Calculations on Ge (Fd-3m) with Tl on 0.781% of the Ge sites (3.4×10²⁰ cm⁻³) (periodic array of neutral dopants, at the undoped r2SCAN lattice) with r2SCAN meta-GGA (remark: not checked against measurements) yield a calculated E$_g$(strained) − E$_g$(unstrained) for the dopant-induced lattice strain alone of -0.015 eV.
Calculations on Se-substituted GaAs (F-43m, 3.7% Se occupancy on the As site, 8.1×10²⁰ cm⁻³) (neutral dopants in a periodic supercell, undoped r2SCAN lattice parameters) with r2SCAN meta-GGA (remark: not checked against measurements; rough, as the carriers share unlike valleys) yield a calculated E$_g$(strained) − E$_g$(unstrained) for the dopant-induced lattice strain alone of -0.070 eV.
Calculations on GaAs (F-43m) with Al on 6.25% of the Ga sites (1.4×10²¹ cm⁻³) (periodic array of neutral dopants, at the undoped r2SCAN lattice) with r2SCAN meta-GGA (remark: not checked against measurements) yield a calculated E$_g$(strained) − E$_g$(unstrained) for the dopant-induced lattice strain alone of -0.003 eV.
With r2SCAN meta-GGA, we obtain for Ga-doped Si (Fd-3m, 3.12 at.% substitutional Ga, 1.5×10²¹ cm⁻³) (neutral dopants in a periodic supercell, undoped r2SCAN lattice parameters) (remark: not checked against measurements) a calculated E$_g$(strained) − E$_g$(unstrained) for the dopant-induced lattice strain alone of 0.007 eV.
With r2SCAN meta-GGA, we obtain for Ge-substituted GaAs (F-43m, 3.12% Ge occupancy on the As site, 6.9×10²⁰ cm⁻³) (neutral dopants in a periodic supercell, undoped r2SCAN lattice parameters) (remark: not checked against measurements) a calculated E$_g$(strained) − E$_g$(unstrained) for the dopant-induced lattice strain alone of -0.006 eV.